DFT results

formula	symmetry	method	result
rhombohedral Tl₃PaSb₃S₈	R3̄m, rhombohedral	hybrid DFT (HSE06)	computed least direct gap 0.85 eV
orthorhombic BNH₃F₃	Pbca, orthorhombic	r²SCAN+rVV10	mean Bader basin volume (B) 1.1 Å³; mean Bader basin volume (N) 13.3 Å³; mean Bader basin volume (H) 2.7 Å³; mean Bader basin volume (F) 15.5 Å³
tetragonal RhPd₆Cu	P4/mmm, tetragonal	DFT (r2SCAN)	site moments (Rh) 1.25 μB
monoclinic Sr₂P₇Br	P2₁/m, monoclinic	hybrid DFT (HSE06)	computed least direct gap 2.52 eV; computed band gap with spin-orbit coupling 2.15 eV
CoPd5Se12	C2/m	r²SCAN+rVV10	resistivity times mean free path along worst axis 66.8 ×10⁻¹⁶ Ω m²
monoclinic NaAg₂TeCl₈	P2/m, monoclinic	hybrid DFT (HSE06)	sizes of the largest moments within atomic spheres (Ag) 0.21 μB; sizes of the largest moments within atomic spheres (Cl) 0.17 μB
orthorhombic Mg₂Pt₂Al	Immm, orthorhombic	DFT (r2SCAN)	reflectance (450 nm) 48 %; reflectance (550 nm) 48 %; reflectance (633 nm) 56 %; reflectance (650 nm) 57 %
Ti2W	P-3m1	DFT (r2SCAN)	plasma frequency 4.52 eV; rms Fermi velocity 3.57 ×10⁵ m/s; resistivity times mean free path 9.65 ×10⁻¹⁶ Ω m²; lowest plasma frequency 4.06 eV; highest plasma frequency 5.32 eV; resistivity times mean free path along best axis 7.98 ×10⁻¹⁶ Ω m²